rhombohedral PdAl: theory against experiment

Density
- calculated, r2SCAN meta-GGA: 7.73 g/cm³
- calculated, r2SCAN+rVV10: 7.79 g/cm³
- expt.: 7.75 g/cm³ (rhombohedral, 298 K, X-ray density, X-ray diffraction)